Computed values

Compound & Space group & Theory & Result \\
\hline
tetragonal Be4 Si1 & I4/m, #87 & r²SCAN & transport spin polarization (negative if minority spins dominate) 0.00 %; smallest principal value of the plasma frequency tensor 10.18 eV; max. eigenvalue of the ωp tensor 10.78 eV; bulk resistivity times mean free path, ρ0λ 5.5 10⁻¹⁶ Ω m²; resistivity × electron MFP, best axis 5.2 10⁻¹⁶ Ω m²; ρλ figure of merit along the least favorable axis 5.7 10⁻¹⁶ Ω m² \\
monoclinic Ba1 Sb2 Sc1 & P21/c, #14 & r²SCAN & transport spin polarization (negative if minority spins dominate) 0.00 %; smallest principal value of the plasma frequency tensor 0.49 eV; maximum ωp along any direction with the r2SCAN meta-GGA 3.22 eV; bulk resistivity times mean free path, ρ0λ 72.6 10⁻¹⁶ Ω m²; resistivity × electron MFP, best axis 32.6 10⁻¹⁶ Ω m²; ρλ figure of merit along the least favorable axis 551.3 10⁻¹⁶ Ω m² \\
rhombohedral S2 Sc4 Se3 & R-3m, #166 & r2SCAN+rVV10 & transport spin polarization (negative if minority spins dominate) 0.00 %; root-mean-square Fermi speed ⟨v_F²⟩^(1/2) 3.35 10⁵ m/s; smallest principal value of the plasma frequency tensor 1.03 eV; bulk resistivity times mean free path, ρ0λ 35.8 10⁻¹⁶ Ω m²; resistivity × electron MFP, best axis 26.5 10⁻¹⁶ Ω m²; ρλ figure of merit along the least favorable axis 117.5 10⁻¹⁶ Ω m² \\
B2 TaMo & - & r²SCAN & transport spin polarization (negative if minority spins dominate) 0.00 %; smallest principal value of the plasma frequency tensor 8.08 eV; max. eigenvalue of the ωp tensor 8.08 eV; bulk resistivity times mean free path, ρ0λ 6.9 10⁻¹⁶ Ω m²; resistivity × electron MFP, best axis 6.9 10⁻¹⁶ Ω m²; ρλ figure of merit along the least favorable axis 6.9 10⁻¹⁶ Ω m² \\
tetragonal Ag2 Hg1 Zn2 & I4mm, #107 & r2SCAN+rVV10 & transport spin polarization (negative if minority spins dominate) 0.00 %; root-mean-square Fermi speed ⟨v_F²⟩^(1/2) 14.05 10⁵ m/s; smallest principal value of the plasma frequency tensor 8.00 eV; bulk resistivity times mean free path, ρ0λ 10.3 10⁻¹⁶ Ω m²; resistivity × electron MFP, best axis 10.0 10⁻¹⁶ Ω m²; ρλ figure of merit along the least favorable axis 11.1 10⁻¹⁶ Ω m² \\
cubic Au2 Ge1 Li1 & Fm-3m, #225 & r²SCAN & transport spin polarization (negative if minority spins dominate) 0.00 %; smallest principal value of the plasma frequency tensor 5.60 eV; max. eigenvalue of the ωp tensor 5.60 eV; bulk resistivity times mean free path, ρ0λ 15.7 10⁻¹⁶ Ω m²; resistivity × electron MFP, best axis 15.7 10⁻¹⁶ Ω m²; ρλ figure of merit along the least favorable axis 15.7 10⁻¹⁶ Ω m² \\
hexagonal Co1 Sn1 Zr1 & P-62m, #189 & r²SCAN & transport spin polarization (negative if minority spins dominate) 0.00 %; smallest principal value of the plasma frequency tensor 0.86 eV; max. eigenvalue of the ωp tensor 2.81 eV; bulk resistivity times mean free path, ρ0λ 51.6 10⁻¹⁶ Ω m²; resistivity × electron MFP, best axis 20.7 10⁻¹⁶ Ω m²; ρλ figure of merit along the least favorable axis 203.3 10⁻¹⁶ Ω m² \\
LiSb2 & Fm-3m & r2SCAN+rVV10 & transport spin polarization (negative if minority spins dominate) 0.00 %; root-mean-square Fermi speed ⟨v_F²⟩^(1/2) 15.50 10⁵ m/s; smallest principal value of the plasma frequency tensor 10.03 eV; bulk resistivity times mean free path, ρ0λ 7.6 10⁻¹⁶ Ω m²; resistivity × electron MFP, best axis 7.6 10⁻¹⁶ Ω m²; ρλ figure of merit along the least favorable axis 7.6 10⁻¹⁶ Ω m² \\
trigonal Sb2 Sn1 & P-3m1, #164 & r2SCAN+rVV10 & transport spin polarization (negative if minority spins dominate) 0.00 %; root-mean-square Fermi speed ⟨v_F²⟩^(1/2) 14.99 10⁵ m/s; smallest principal value of the plasma frequency tensor 9.89 eV; bulk resistivity times mean free path, ρ0λ 7.6 10⁻¹⁶ Ω m²; resistivity × electron MFP, best axis 7.5 10⁻¹⁶ Ω m²; ρλ figure of merit along the least favorable axis 7.7 10⁻¹⁶ Ω m² \\
tetragonal Cu1 Ge2 Ta5 & I4/mcm, #140 & r²SCAN & transport spin polarization (negative if minority spins dominate) 0.00 %; smallest principal value of the plasma frequency tensor 3.00 eV; max. eigenvalue of the ωp tensor 3.36 eV; bulk resistivity times mean free path, ρ0λ 17.0 10⁻¹⁶ Ω m²; resistivity × electron MFP, best axis 15.8 10⁻¹⁶ Ω m²; ρλ figure of merit along the least favorable axis 20.2 10⁻¹⁶ Ω m² \\
tetragonal In2 N1 Ti6 & I4/mmm, #139 & r²SCAN & transport spin polarization (negative if minority spins dominate) -20 %; smallest principal value of the plasma frequency tensor 2.13 eV; max. eigenvalue of the ωp tensor 2.17 eV; bulk resistivity times mean free path, ρ0λ 26.9 10⁻¹⁶ Ω m²; resistivity × electron MFP, best axis 25.8 10⁻¹⁶ Ω m²; ρλ figure of merit along the least favorable axis 29.5 10⁻¹⁶ Ω m² \\
Ca4Zn2Te3 & P-3m1 & r²SCAN & transport spin polarization (negative if minority spins dominate) 0.00 %; smallest principal value of the plasma frequency tensor 0.73 eV; max. eigenvalue of the ωp tensor 2.68 eV; bulk resistivity times mean free path, ρ0λ 45.2 10⁻¹⁶ Ω m²; resistivity × electron MFP, best axis 32.0 10⁻¹⁶ Ω m²; ρλ figure of merit along the least favorable axis 260.7 10⁻¹⁶ Ω m² \\